Formula	Space group	System	Functional	Remark	Result	experiment
orthorhombic Li₉SbAs₂	#71	-	r2SCAN	-	hole effective mass (harmonic mean over directions) 0.345 m0; largest normal-mode wavenumber at the simulation cell's Brillouin-zone center 462.0 cm^-1; Li₃Sb–Li₃As mixing energy (Fm-3m endmembers as reference) 8.966 meV/atom	-
hexagonal PdTi₂N	#194	-	r2SCAN	-	calculated band gap Eg 0.00 eV	-
tetragonal ZnAgCaSi₂	#119	neutral Si antisite on the Zn site, 25-atom cell, from the pure elements	r2SCAN	-	defect formation energy 1.21 eV	-
hexagonal MnSr₃N₃	#176	(0001) face, 7.8 Å film	r2SCAN	-	N(E) within ~0.2 eV of EF 0.321 states/eV per atom; spin polarization P close to the Fermi level 71.94 %; highest spin moment of any atom 1.764 μ_B	-
orthorhombic BiIn	#64	neutral Bi antisite on the In site, 32-atom cell	HSEsol	-	N(E) within ~0.4 eV of EF 0.488 states/eV per atom	-
YScAsSe	R3m	neutral As vacancy, 28-atom cell	r2SCAN	-	mean outward relaxation of the nearest neighbours around the defect 0.011 Å; largest displacement of a host atom 0.050 Å	-
orthorhombic Al₃InP₂Sb₂	#35	Se substitutional on Sb, 1 in 8	PBEsol	-	energy of substitution -0.52 eV	-
orthorhombic SnAu	#62	-	HSEsol	-	N(E) within ~0.4 eV of EF 0.355 states/eV per atom	-
CdI2-type HfS₂	-	Fe substitutional on Hf, 1 in 9	HSE06	doubtful	calculated largest Eg near the Fermi energy 0.452 eV	undoped HfS2 (P-3m1): band gap 1.96 eV (indirect)
orthorhombic Al₈Cu₃Ag₂	#65	neutral vacancy on the Al sublattice (11-fold site), 26-atom cell, from the pure elements	LDA	doubtful: it includes the strain energy of another functional's geometry	defect formation energy 0.59 eV	-
tetragonal ZnPd₂LaMg	#119	-	r²SCAN+SOC	-	N(E) within ~0.2 eV of EF 0.467 states/eV per atom	-
Sn5Ge4Si	Cm	neutral Sn vacancy (site 5 of 5), 30-atom cell, from the pure elements	r2SCAN	-	defect formation energy 2.72 eV	-
hexagonal YMg₁₅	#187	-	r2SCAN	-	N(E) within ~0.4 eV of EF 0.454 states/eV per atom	-
Ru	Fm-3m	Cu substituting for Ru, 1 in 27	PET-OMat-S (machine-learned potential)	-	energy of substitution 0.56 eV	-
monoclinic GaIn₇P₇As	#6	neutral vacancy on the In sublattice (site 6 of 7), 32-atom cell, from the pure elements	HSE06	doubtful: it includes the strain energy of another functional's geometry	defect formation energy 5.29 eV	-
Si	P21/m	(110) surface, 9.7 Å film, hydrogen-capped	WC	-	E_vac − E_VBM 4.71 eV	-
HP2-SiS₂	-	C substitutional on S (site 3 of 6), 1 in 24	r²SCAN+D3(BJ)	-	total spin moment ms of the cell 2 μ_B; highest spin moment of any atom 1.021 μ_B	-
monoclinic Sr₂H₃B₅O₁₁	#5	-	HSEsol	-	calculated largest Eg near the Fermi energy 7.188 eV; calculated energy gap between occupied and unoccupied states 7.188 eV	-
orthorhombic TiRbKBrCl₅	#44	-	r2SCAN	-	formation enthalpy -2.04 eV per atom	-
cubic Laves phase Cr₂Nb	-	Pb substitutional on Cr, 1 in 16	rVV10	-	N(E) within ~0.4 eV of EF 1.029 states/eV per atom	-
orthorhombic W₅Nb₃Ta	#44	-	PET-OMat-S (machine-learned potential)	-	VRH shear modulus G 76.47 GPa; modulus of elasticity (Hill average) 206.9 GPa; largest normal-mode wavenumber at the simulation cell's Brillouin-zone center 229.9 cm^-1; Nb₄W₅–Ta₄W₅ mixing energy (I4/mmm endmembers as reference) -0.350 meV/atom; Poisson's ratio (Hill) 0.353; polycrystalline longitudinal sound velocity 4.744 km s⁻¹	-
In7P2Sb5	P1	neutral In vacancy (site 2 of 7), 28-atom cell, from the pure elements	r²SCAN+D3(BJ)-ATM	-	defect formation energy 3.00 eV	-
Ti3GaC	Cmcm	-	r²SCAN+D3(BJ)-ATM	-	average volume per atom 13.9 A^3/atom	-
tetragonal Al₃Zn₄MgCa₂	#115	neutral vacancy on the Zn sublattice (site 2 of 3), 30-atom cell, from the pure elements	BEEF-vdW	doubtful: it includes the strain energy of another functional's geometry	defect formation energy 0.62 eV	-